According to r2SCAN, AlPt3Fe2 in C2/m has a net magnetic moment μ of 1.16 μB per atom.
At the r2SCAN+rVV10 level, ZrGe8Si3Se24 in C2 shows a net magnetic moment μ of 0.00 μB per atom.
According to HSEsol, HfAl2O5 in Cmcm has a net magnetic moment μ of 0.00 μB per atom.
According to vdW-DF3-opt2, Tl3GeS3 in C2/m has a net magnetic moment μ of 0.00 μB per atom.
At the r2SCAN level, SrZrTeO6 in P312 shows a net magnetic moment μ of 0.00 μB per atom.
At the r2SCAN level, HfAs2O5 in Pbcn shows a net magnetic moment μ of 0.00 μB per atom.
At the r2SCAN+rVV10 level, In4Te3 in Pnnm shows a net magnetic moment μ of 0.00 μB per atom.
According to r2SCAN+rVV10, Bi2K in P2_1/m has a net magnetic moment μ of 0.00 μB per atom.